Simulation summary

PBEsol gives Pd4 Te1 in Fdd2 a density of states N(E) averaged over approximately E_F ± 0.4 eV of 0.697 states/eV per atom.
r2SCAN+rVV10 gives a neutral Te-on-W antisite (Te_W) in Mo1 Te8 Ti2 W1 in P-6m2 (48-atom supercell) an average outward displacement of the defect's nearest neighbors of 0.236 Å and a maximum atomic displacement in the host lattice of 0.339 Å.
PET-OMat-S (machine-learned potential) predicts that the (001) surface of Ti3V2N4 in C2/m (12.4 Å film) has a surface energy σ of 1.83 J m⁻².
WC gives the neutral F vacancy (V_F) (1-fold site) in Ag2 Ba1 F8 Ti1 in P2/m (36-atom simulation cell, with respect to the elemental phases) (remark: doubtful: it includes the strain energy of another functional's geometry) an E_f of 4.43 eV.